Computed values

Compound & Space group & System & Functional & Result \\
\hline
InBP2 & P3m1 & - & PET-OMat-S (machine-learned potential) & Hill shear modulus 45.56 GPa; Young's modulus (Voigt–Reuss–Hill average) 115.7 GPa; c$_{11}$ 118.3 GPa; c$_{12}$ 40.70 GPa; c$_{13}$ 66.78 GPa; c$_{33}$ 214.1 GPa \\
CeCoAs$_{2}$ & P4/nmm, #129 & - & PET-OMat-S (machine-learned potential) & Hill shear modulus 53.66 GPa; Young's modulus (Voigt–Reuss–Hill average) 133.2 GPa; c$_{11}$ 159.4 GPa; c$_{12}$ 43.15 GPa; c$_{13}$ 64.34 GPa; c$_{33}$ 113.3 GPa \\
K2NiCl5 & I4mm & - & DFT (r2SCAN) & Hill shear modulus 6.07 GPa; Young's modulus (Voigt–Reuss–Hill average) 16.20 GPa; c$_{11}$ 26.05 GPa; c$_{12}$ 11.55 GPa; c$_{13}$ 13.08 GPa; c$_{33}$ 20.41 GPa \\
CoAuCu$_{2}$In$_{8}$ & I4/mmm, #139 & - & PET-OMat-S (machine-learned potential) & Hill shear modulus 23.32 GPa; Young's modulus (Voigt–Reuss–Hill average) 61.81 GPa; c$_{11}$ 86.87 GPa; c$_{12}$ 47.11 GPa; c$_{13}$ 41.95 GPa; c$_{33}$ 94.79 GPa \\
Pb$_{3}$STe$_{2}$ & Immm, #71 & - & PET-OMat-S (machine-learned potential) & Hill shear modulus 19.48 GPa; Young's modulus (Voigt–Reuss–Hill average) 50.78 GPa; ν$_{VRH}$ 0.303; polycrystalline longitudinal elastic wave velocity v$_{l}$ 2.990 km/s; transverse sound velocity v$_{t}$ of the polycrystalline aggregate 1.589 km/s; Debye temperature Θ$_{D}$ from the average sound velocity 165.5 K \\
SiGe$_{8}$C & R3m, #160 & - & MACE-MPA-0 (machine-learned potential) & Hill shear modulus 35.01 GPa; Young's modulus (Voigt–Reuss–Hill average) 89.74 GPa; c$_{11}$ 122.6 GPa; c$_{12}$ 46.45 GPa; c$_{13}$ 36.93 GPa; c$_{33}$ 130.5 GPa \\
Ca$_{5}$Pt$_{4}$ & C2/m, #12 & - & SevenNet-0 (machine-learned potential) & Hill shear modulus 16.25 GPa; Young's modulus (Voigt–Reuss–Hill average) 44.60 GPa; ν$_{VRH}$ 0.372; polycrystalline longitudinal elastic wave velocity v$_{l}$ 3.280 km/s; transverse sound velocity v$_{t}$ of the polycrystalline aggregate 1.479 km/s; Debye temperature Θ$_{D}$ from the average sound velocity 171.3 K \\
InAl4N5 & Imm2 & - & DFT (r2SCAN) & Hill shear modulus 112.6 GPa; Young's modulus (Voigt–Reuss–Hill average) 283.3 GPa; ν$_{VRH}$ 0.258; Vickers hardness H$_{V}$ from an empirical formula 17.01 GPa; polycrystalline longitudinal elastic wave velocity v$_{l}$ 8.952 km/s \\
CdPb4Se3Te2 & Cm & - & MACE-MPA-0 (machine-learned potential) & Hill shear modulus 16.07 GPa; Young's modulus (Voigt–Reuss–Hill average) 42.65 GPa; ν$_{VRH}$ 0.327; polycrystalline longitudinal elastic wave velocity v$_{l}$ 2.848 km/s; transverse sound velocity v$_{t}$ of the polycrystalline aggregate 1.444 km/s; Debye temperature Θ$_{D}$ from the average sound velocity 153.6 K \\
Hf2ReRh & P4/mmm & on the lattice of Hf2MnRh & PET-OMat-S (machine-learned potential) & Hill shear modulus 100.6 GPa; Young's modulus (Voigt–Reuss–Hill average) 265.5 GPa; c$_{11}$ 385.3 GPa; c$_{12}$ 197.2 GPa; c$_{13}$ 163.6 GPa; c$_{33}$ 387.2 GPa \\
Rb$_{2}$SrZn$_{2}$S$_{4}$ & C2/m, #12 & - & PET-MAD-S 1.6 (machine-learned potential) & Hill shear modulus 16.02 GPa; Young's modulus (Voigt–Reuss–Hill average) 39.73 GPa; ν$_{VRH}$ 0.240; polycrystalline longitudinal elastic wave velocity v$_{l}$ 3.621 km/s; transverse sound velocity v$_{t}$ of the polycrystalline aggregate 2.119 km/s; Debye temperature Θ$_{D}$ from the average sound velocity 233.9 K \\
Mn$_{2}$PtIn$_{3}$ & P4/mmm, #123 & - & MACE-MPA-0 (machine-learned potential) & Hill shear modulus 29.06 GPa; Young's modulus (Voigt–Reuss–Hill average) 77.26 GPa; c$_{11}$ 100.0 GPa; c$_{12}$ 58.51 GPa; c$_{13}$ 65.41 GPa; c$_{33}$ 101.8 GPa \\
CoNi4Si10 & C2/m & - & PET-OMat-S (machine-learned potential) & Hill shear modulus 45.07 GPa; Young's modulus (Voigt–Reuss–Hill average) 122.4 GPa; ν$_{VRH}$ 0.358; polycrystalline longitudinal elastic wave velocity v$_{l}$ 6.496 km/s; transverse sound velocity v$_{t}$ of the polycrystalline aggregate 3.052 km/s; Debye temperature Θ$_{D}$ from the average sound velocity 433.3 K \\
Pb$_{4}$HgS$_{3}$Se$_{2}$ & I4mm, #107 & - & PET-OMat-S (machine-learned potential) & Hill shear modulus 19.68 GPa; Young's modulus (Voigt–Reuss–Hill average) 50.12 GPa; c$_{11}$ 80.50 GPa; c$_{12}$ 45.75 GPa; c$_{13}$ 18.06 GPa; c$_{33}$ 40.60 GPa \\
MoGe$_{2}$ & P6$_{2}$22, #180 & - & DFT-PBEsol & Hill shear modulus 114.5 GPa; Young's modulus (Voigt–Reuss–Hill average) 283.3 GPa; c$_{11}$ 318.8 GPa; c$_{12}$ 75.93 GPa; c$_{13}$ 116.5 GPa; c$_{33}$ 373.0 GPa \\
NaBaZnSb & F$\bar{4}$3m, #216 & using the NaBaHgSb cell parameters & DFT-PBEsol & Hill shear modulus 12.00 GPa; Young's modulus (Voigt–Reuss–Hill average) 30.87 GPa; c$_{11}$ 41.47 GPa; c$_{12}$ 15.34 GPa; c$_{44}$ 11.34 GPa \\